Simulation summary

| Compound | Symmetry | System | Functional | Remark | Result |
|---|---|---|---|---|---|
| NiGeO<sub>3</sub> (11-20) | R-3 | film thickness 9.9 Å | r2SCAN meta-GGA | - | largest spin moment on one atom 1.688 μB |
| Mg<sub>6</sub>SSe<sub>5</sub> | P31m | - | PBEsol+D3(BJ) | - | formation energy -1.25 eV/atom |
| WMo<sub>2</sub>Co<sub>2</sub> | I4mm | - | HSE12 | - | density of states within about 0.2 eV of the Fermi level 0.386 states/eV per atom; spin polarisation near the Fermi level -9.73 %; largest spin moment on one atom 1.811 μB |
| CrRu<sub>2</sub> | C2/m | - | r2SCAN meta-GGA | - | shortest distance between two atoms 2.544 Å |
| Hf<sub>2</sub>Nb<sub>2</sub>VC<sub>5</sub> | R-3m | - | r2SCAN+D3(BJ) | - | density of states within about 0.4 eV of the Fermi level 0.303 states/eV per atom |
| WMo<sub>3</sub>Se<sub>4</sub>Te<sub>4</sub> | Cm | nanosheet, layer count 1 | rVV10 | - | hole mass (harmonic mean over directions) 0.764 m_e |
| BaSrTe<sub>2</sub> | R3m | neutral tellurium vacancy defect (site 2 of 2), 28-atom simulation cell | SOGGA | doubtful: the moment doesn't fit the electron count, so bands are partly filled on this k-mesh | net spin moment of the cell 0.750 μB; largest spin moment on one atom 0.011 μB |
| Ge<sub>2</sub>O<sub>3</sub> | R-3 | - | DFT-LDA | - | hole mass (harmonic mean over directions) 0.736 m_e |
| Sn2HgS3 | I4/mmm | (001) surface, 17.7 Å film | DFT (PBEsol) | - | density of states within about 0.2 eV of the Fermi level 0.210 states/eV per atom |
| Ta<sub>2</sub>Nb<sub>3</sub>CN<sub>4</sub> | P-6m2 | substitutional molybdenum on the niobium site (site 2 of 2), on 1 of 12 sublattice sites | r2SCAN meta-GGA | - | lattice constant a 2.962 Å; lattice constant c 14.36 Å; mean distance from the doped site to its 6 nearest neighbours 2.208 Å; change in volume per atom -0.383 % |
| NiAu<sub>4</sub> (1 0 0) | I4/m | film thickness 9.5 Å | AM05 | - | density of states within about 0.2 eV of the Fermi level 0.641 states/eV per atom |
| Ag12Zn3Al | P4/mmm | neutral Al-on-Ag antisite (site 5 of 5), 32-atom cell | r2SCAN meta-GGA | - | mean outward shift of the defect site's first shell of neighbours -0.025 Å; largest shift of a host atom 0.098 Å |
| RuAsSe (1 0 0) | P2<sub>1</sub>/c | film thickness 11.2 Å | HSE06 hybrid DFT | - | calculated band gap 0.69 eV |
| Y<sub>3</sub>ScO<sub>6</sub> | R-3 | - | HSE06 hybrid DFT | - | lattice constant a 9.419 Å; lattice constant c 10.95 Å |
| GaAl<sub>2</sub>BAs<sub>4</sub> | R3m | substitutional silicon on the gallium site, on 1 of 4 sublattice sites | r2SCAN+D3(BJ) | - | calculated widest gap near the Fermi level 0.697 eV; calculated gap between filled and empty levels 0.000 eV |
| LaYAgZn | F-43m | (110) surface, 10.3 Å film | r2SCAN meta-GGA | - | work function 3.15 eV |
| Y<sub>10</sub>In<sub>3</sub>Sn<sub>3</sub> | P-62m | - | r2SCAN+SOC | - | density of states within about 0.4 eV of the Fermi level 0.718 states/eV per atom |
| Ti<sub>3</sub>Si<sub>4</sub>C<sub>7</sub> | R3m | substitutional germanium on the carbon site (site 3 of 7), x_Ge = 14.3% | r2SCAN meta-GGA | - | lattice constant a 3.203 Å; lattice constant c 59.59 Å; mean distance from the doped site to its 4 nearest neighbours 2.482 Å; change in volume per atom 9.691 % |
| NbCuTe<sub>2</sub> (0 0 1) | P2<sub>1</sub>/m | film thickness 6.9 Å | MS-B86bl | - | density of states within about 0.2 eV of the Fermi level 0.254 states/eV per atom |
| Pt<sub>4</sub>ZnAu<sub>3</sub> | Fmm2 | - | PET-OMAD-S (machine-learned potential) | - | bulk modulus 202 GPa |
| ZrTa3C4 | I4/mmm | neutral Ta vacancy (site 1 of 2), 40-atom cell | r2SCAN meta-GGA | - | mean outward shift of the defect site's first shell of neighbours 0.079 Å; largest shift of a host atom 0.119 Å |
| Mg<sub>2</sub>La<sub>2</sub>BiSbO | Cmcm | - | r2SCAN meta-GGA | - | density 6.658 g/cm³; mean distance to the nearest neighbour 2.619 Å; lattice constant a 6.413 Å; lattice constant b 16.32 Å; lattice constant c 6.414 Å; mean distance from Sb to its 9 nearest neighbours 3.194 Å |
| Si<sub>8</sub>CGe<sub>7</sub> | Pmm2 | neutral germanium vacancy defect (site 3 of 5), 32-atom simulation cell | r2SCAN meta-GGA | - | calculated gap between filled and empty levels 0.000 eV |
| Sr5CaZn4 | P4/mmm | - | BEEF-vdW | doubtful: it includes the strain energy of another functional's geometry | formation energy -0.19 eV/atom |
| MnIrCl6 | C2 | - | HLE17 | - | largest spin moment on one atom 4.369 μB |
| InCrS3 | - | neutral S vacancy (next to 1 Cr and 2 In) in a sheet, 20-atom cell, from the pure elements | r2SCAN+rVV10 | - | formation energy 1.94 eV |
| Hf<sub>3</sub>FeN | Cmcm | substitutional gallium on the iron site, on 1 of 6 sublattice sites | r2SCAN meta-GGA | - | density of states within about 0.4 eV of the Fermi level 0.548 states/eV per atom |
| HfMn<sub>6</sub>Sn<sub>6</sub> | P6/mmm | - | AM05 | - | net magnetic moment 0.98 μB/atom |
| Pb3Bi2S6 | P-1 | neutral S vacancy (site 1 of 7), 44-atom cell | HSE06 hybrid DFT | - | calculated widest gap near the Fermi level 0.796 eV; calculated gap between filled and empty levels 0.131 eV |
| Ta<sub>2</sub>Ti<sub>3</sub>WRu<sub>6</sub> | Immm | - | HISS | - | calculated band gap 0.00 eV |
| Rh | R-3m | (0001) surface, 6.5 Å film | rev-vdW-DF2 | doubtful: it includes the strain energy of another functional's geometry | surface energy 2.33 J/m2 |
| Cu<sub>2</sub>GeSTe<sub>2</sub> | Cm | neutral antisite copper on the germanium sublattice, 30-atom simulation cell | r2SCAN+SOC | - | density of states within about 0.4 eV of the Fermi level 0.426 states/eV per atom |